DFT results

WC gives Co2IrPtNi4Si8 (Pm) a density of states within about 0.4 eV of the Fermi level of 0.319 states/eV per atom.